DFT-LDA predicts that cation-codoped polar orthorhombic ZrO₂ containing In (3.12% of cation sites) and Ta (3.12% of cation sites) (stress-free, one quasi-random Zr30InTaO64 cell) has a mean static permittivity (at fixed strain) of 24.6, a static permittivity along the long axis a (at fixed strain) of 21.4, a static permittivity along b (at fixed strain) of 26.9 and a static permittivity along the polar axis c (at fixed strain) of 25.5.

HSE06 on r²SCAN geometries predicts that an O atom (bonded to 1 In and 2 Ga; 2.94 Å from the defect) at interstitial H (charge -1; as H on metal; nearest metals In at 1.8 Å, Ga at 2.7 Å, In at 2.9 Å, Ga at 3.3 Å and Ga at 3.7 Å) in amorphous In-Ga-Zn-O (In:Ga:Zn = 2:2:1) (remark: such values missed their lab check; a learned potential made the glass; usually not the lowest form at this charge; includes a lasting rearrangement of the glass) has a quadrupole coupling C_Q of ¹⁷O of 5.83 MHz.

r2SCAN meta-GGA predicts that a potassium interstitial in alpha-quartz SiO₂ (charge +1) (remark: such values missed their lab check; the frozen core may make Si's shifts 10 to 20% too large) has an initial-state Si 2p binding-energy shift from the perfect crystal (mean over 2 atoms 3.0 Å from the defect's centre) of 1.17 eV, an initial-state Si 2p binding-energy shift from the perfect crystal (mean over 2 atoms 3.1 Å from the defect's centre) of 0.94 eV and an initial-state Si 2p binding-energy shift from the perfect crystal (mean over 2 atoms 3.2 Å from the defect's centre) of 1.05 eV.

optB86b-vdW on r²SCAN geometries gives a magnesium-for-aluminum substitution in ScAl₃ [Pm3̄m] (rich limits set by the pure elements or spontaneous vacancies, ignoring other compounds) (remark: not checked against measurements) a solution energy (Al-rich, Mg from bulk Mg) of 0.46 eV and a solution energy (Sc-rich, Mg from bulk Mg) of -0.18 eV.

B2GP-PLYP-D3(BJ)//ωB97X-D3(BJ) predicts that the gas-phase dissociative electron attachment e⁻ + LuMe3 → LuMe2⁻ + CH3 (remark: not checked against measurements) has a thermochemical threshold energy at 0 K of 1.79 eV.

r²SCAN+rVV10 gives the reaction [C4H3S]* + Ru(tmm)(CO)3 → [C4H3S]Ru(tmm)(CO)2* + CO (Ru(tmm)(CO)3 = tricarbonyl(trimethylenemethane)ruthenium) at a full inhibitor layer of thiophene (bound by thiophene → C4H3S* + ½ H2; 3.9 per nm²) on clean (100)-oriented TiN surface (1.78 nm² cell) a reacting Ru-S distance at the transition state of 3.17 Å and a reacting Ru-C distance at the transition state of 2.91 Å.

harmonic transition-state theory on RPBE//rev-vdW-DF2 predicts that CH₂C* → CHC* + H* on the Al-terminated RuAl(100) surface has a log10 of the forward rate constant in s⁻¹ (200 °C) of 5.5, a log10 of the forward rate constant in s⁻¹ (300 °C) of 6.8, a log10 of the forward rate constant in s⁻¹ (400 °C) of 7.7 and a log10 of the backward rate constant in s⁻¹ (300 °C, per site at unit coverages) of 6.5.

r²SCAN + Landauer transport gives the Σ17 (410)[001] symmetric tilt grain boundary in bcc Mo (remark: this method missed its lab check) a specific resistance of 0.816 fΩ m², a mean electron reflection probability of 50.1 % and a Landauer conductance per area of 0.6146 ×10¹⁵ S/m².

LAK on r²SCAN geometries predicts that a Zn atom (bonded to 4 O; 2.85 Å from the defect) at interstitial H (charge +1; as a hydroxyl; nearest metals Zn at 2.5 Å, Zn at 2.6 Å, In at 2.7 Å, Zn at 2.9 Å and Zn at 3.0 Å) in amorphous phase of InGaZnO₄ (3 K/ps quench) (remark: such values missed their lab check; a learned potential made the glass) has a quadrupole coupling C_Q of ⁶⁷Zn of 28.2 MHz.

DFT (PBEsol) predicts that wurtzite-type Al₀.₆₇Sc₀.₃₃N containing O at 6.25% of anion sites and charge-balancing cation vacancies at 2.08% of cation sites (stress-free, one quasi-random Al31Sc16N45O3 cell, uniform polarization reversal through the layered hexagonal structure) has a spontaneous polarization (half the charge switched along c) of 104.7 μC/cm².

LAK on r²SCAN geometries gives an O atom (neighbours Zn at 1.89 Å (which has 3 O), Ga at 1.92 Å (4 O), Zn at 2.07 Å (4 O); 2.4 Å from the defect) at an O vacancy (charge +1; the missing O was bonded to 1 Ga and 2 Zn; nearest metals Zn at 1.7 Å, Ga at 1.9 Å, Zn at 2.1 Å, Ga at 3.1 Å and Ga at 3.4 Å) in amorphous Ga-Zn oxide (Ga:Zn = 1:1) (remark: not checked against measurements; a learned potential made the glass; this form is never the stable one in HSE06) an isotropic ¹⁷O hyperfine coupling of -41.5 MHz, a principal ¹⁷O hyperfine value (smallest in size) of -33.9 MHz, a principal ¹⁷O hyperfine value (middle in size) of -34.3 MHz and a principal ¹⁷O hyperfine value (largest in size) of -56.3 MHz.

DFT (PBEsol) predicts that the silver–vacancy pair in alpha-Co (in the lowest form on its migration path) (remark: a rival form or path lies close; the same calculation in RPBE missed its lab check) has a lowest principal value of the elastic dipole (positive if it expands the crystal) of 1.7 eV, a middle principal value of the elastic dipole (positive if it expands the crystal) of 4.1 eV and a highest principal value of the elastic dipole (positive if it expands the crystal) of 6.9 eV.

r²SCAN-D4//ωB97X-D3(BJ) predicts that the gas-phase dissociative electron attachment e⁻ + SiMe(SH) → SiMe + SH⁻ (remark: not checked against measurements) has a thermochemical threshold energy at 0 K of 1.54 eV.

transition-state theory on r²SCAN+rVV10 predicts that a single Ru adatom on Cu(100) under 3% of biaxial compression (remark: not checked against measurements) has a rate per path of hopping in the easiest direction (25 °C) of 26 s⁻¹, a rate per path of hopping in the easiest direction (100 °C) of 4500 s⁻¹, a rate per path of hopping in the easiest direction (250 °C) of 1.6e+06 s⁻¹ and a rate per path of hopping in the easiest direction (400 °C) of 4.3e+07 s⁻¹.

scalar-relativistic r²SCAN gives a pair of neutral Y and Nb atoms in vacuum (lowest electronic state found, spin-unrestricted) an expectation value of S² (1.4 Å apart) of 1.01, an expectation value of S² (1.5 Å apart) of 1.01, an expectation value of S² (1.6 Å apart) of 1.01, an expectation value of S² (1.8 Å apart) of 1.01, an expectation value of S² (2 Å apart) of 2.05 and an expectation value of S² (2.2 Å apart) of 2.17.

RPBE on r²SCAN geometries gives substitutional gold on an titanium site in a-TiN (mean over sites) (remark: not checked against measurements; a learned potential made the glass; other atoms move most in some hops; some hops don't start from their lowest state; sites were chosen for an easy hop of the host's atom) a barrier to hop into a neighbouring Ti vacancy of 0.14 eV.

DFT (PBEsol) gives a rutile TiO₂ supercell (16 formula units) containing 1 oxygen vacancy and 2 Al substituting for Ti (lowest arrangement found, (110) film at +2% biaxial strain, space group Cm, the ideal rutile cell's axes a ≤ b) (remark: not checked against measurements; the rutile cell can't hold a distortion that may lower it; for one orientation of the dopants) a lattice constant a of 4.600 Å, a lattice constant b of 4.600 Å, a lattice constant c of 2.992 Å, a volume per formula unit of 31.65 Å³ and a largest deviation of a cell angle from 90° of 0.6 degrees.

r2SCAN meta-GGA predicts that V_YV_Si in YSi [Cmcm] (remark: not checked against measurements; a lower path may exist; uses lower magnetic states in which it wasn't relaxed) has a migration volume (along b) of -2.9 Å³, a Vineyard attempt frequency (along b) of 570 THz and a magnitude of the saddle's imaginary frequency (along b) of 4.4 THz.

PBE0-D3(BJ)/SMD//B3LYP-D4 gives HCl-mediated Si–O bond scission in the SiO₂ model cluster Si(OSiH₃)F₂-OSiH₃ in water (3 further explicit waters, etchant at 1 mol/L, its parts already together, associative path) (remark: this method missed its lab check) a Gibbs energy of the reactant complex relative to the separated reactants (25 °C) of 26.2 kJ/mol, a Gibbs energy of the first transition state relative to the separated reactants (Si-O forms, 25 °C) of 65.2 kJ/mol, a Gibbs energy of the first intermediate relative to the separated reactants (adduct, 25 °C) of 58.1 kJ/mol, a Gibbs energy of the second transition state relative to the separated reactants (Si-Cl forms and H transfer, 25 °C) of 99.0 kJ/mol, a Gibbs energy of the second intermediate relative to the separated reactants (adduct, 25 °C) of 89.0 kJ/mol and a Gibbs energy of the third transition state relative to the separated reactants (Si-O breaks, 25 °C) of 104.0 kJ/mol.

HSE06 on r²SCAN+rVV10 geometries gives a free-standing (001) film of 6 cation layers cut from tetragonal (P42/nmc) ZrO2 (indexed on a 3.6 × 3.6 × 5.2 Å cell, with 3 H2O taken up on each face per 26 Å² cell) (remark: not checked against measurements) an energy of the crystal that it was cut from relative to the bulk monoclinic (P21/c) phase of 95.3 meV per cation.

r²SCAN+rVV10 gives the reaction Ru(dmbd)(CO)3 → Ru(dmbd)(CO)3* (between the inhibitors; Ru(dmbd)(CO)3 = tricarbonyl(2,3-dimethylbutadiene)ruthenium) at a full inhibitor layer of ethanol (bound by EtOH → C2H5O* + ½ H2; 5.7 per nm²), less one molecule per cell, on bare Ru(0001) (1.57 nm² cell) (remark: not checked against measurements; the inhibitors move aside, over an unknown barrier; the top may be a constrained point on the way into the layer) a transition-state energy (relative to the separated reactants) of 0.73 eV and an activation barrier (from the adsorbed state) of 1.17 eV.

r²SCAN+rVV10 gives the etch step (*Si)GeCl3 + H2O(g) → *SiH + GeCl3(OH)(g) (H2O breaking the last Ge-Si back bond) on Si(111) with a single hydrogen atom chemisorbed on each first-layer silicon atom (1.15 nm² cell) a length of the new Si-H bond in the product of 1.50 Å.

CCSD(T)//PBE0-D3(BJ) predicts that the gas-phase reaction Mo(CO)5(py) → Mo(CO)4(py) + CO (py: pyridine) has a bond dissociation enthalpy at 298 K of 145.8 kJ/mol.

DFT-LDA gives a (110) rs-MgO/rs-BeO SL (2 and 1 cation planes in turn, stress-free, space group P21/m, pseudocubic axes a ≤ b, single domain at 0 K and fixed strain) (remark: not checked against measurements; r2SCAN+rVV10 misses the rise in permittivity seen in real (Be,Mg)O films) a lowest principal static permittivity of 7.60, a middle principal static permittivity of 8.30 and a highest principal static permittivity of 11.1.

r²SCAN+rVV10 predicts that BCl₃ adsorption on chlorinated monoclinic HfO₂(1̄11) bearing 2.3 μ1-Cl and 6.9 μ2-Cl per nm² (coverage 0.76 per nm², intact) has a shortest nonbonded distance from adsorbate B to surface Cl of 3.31 Å and a largest change in B-Cl bond length on adsorption of 0.007 Å.

r2SCAN meta-GGA predicts that the Σ37 (610)[001] symmetric tilt grain boundary in fcc Ag (remark: not checked against measurements) has a work of separation of 1.59 J/m².

DD-PBE0 on HSE06 geometries gives a carbon-for-aluminum substitution complexed with a hydrogen interstitial in alpha-Al₂O₃ (charge -1, spin 1/2, about C1 symmetry, nucleus: Al with 6 O at 1.83 to 2.02 Å, 2.94 Å from the atom with the most spin) (remark: this charge is never the stable one) a quadrupole coupling eQVzz/h of ²⁷Al of 8.26 MHz and a net spin on the atom (in its Voronoi cell) of 0.002 electrons.

r²SCAN-D4/SMD//B3LYP-D4 predicts that the aqueous cleavage of the As-O bond of As(OH)2-OAs(OH)2 (a cluster model of the native oxide of a III-V compound of As) by F⁻ (3 further explicit waters, etchant at 1 mol/L, associative path) (remark: this method missed its lab check) has a Gibbs energy barrier at 25 °C (largest rise from the reactants or any minimum reached first) of 51.4 kJ/mol and a log10 of the Eyring rate per bond in s⁻¹ (25 °C, 1 mol/L of etchant) of 3.8.

HSE06 hybrid DFT gives V_O defect in amorphous In-Ga oxide, In/Ga = 1/1 (180-atom sample no. 8, Fermi level at the conduction band minimum, against ½O2) (remark: a learned potential made the glass; not checked against measurements; corrected for the glass's own relaxation) a formation energy at the most stable site (charge +2) of 1.92 eV.

rev-vdW-DF2 on r²SCAN+rVV10 geometries gives one H2O molecule in amorphous hydrogenated silicon carbonitride (a-SiCN:H) containing 39 at.% hydrogen (Si₃₆N₂₂C₂₈H₅₄ model) (at one cell's bottleneck, centred 2 Å from the nearest atom of the undisturbed glass, closest contact H to H 1.92 Å) (remark: not checked against measurements; the glass is a bond-switching model; for the intact gas, which may also react with the glass) a barrier to permeation (highest point of the easiest path through the glass, relative to the free gas) of -0.10 eV and a barrier to diffusion (highest point of the easiest path through the glass, relative to the lowest site) of 0.33 eV.

rev-vdW-DF2 predicts that Ag_S defect in a free-standing 2H-MoS₂ monolayer has a most stable charge with Fermi level in mid gap of 0.00 e.

DFT (PBEsol) gives polar orthorhombic (Pca21) Hf₀.₅Zr₀.₅O₂ ((001) film at +2% biaxial strain, one quasi-random Hf16Zr16O64 cell, uniform polarization reversal with the polar and spacer layers swapping roles) (remark: the same calculation in r2SCAN+rVV10 missed its lab check; real films switch at far lower fields) an intrinsic coercive field from the path's steepest slope (forward) of 34.2 MV/cm and an intrinsic coercive field from the path's steepest slope (backward) of 31.3 MV/cm.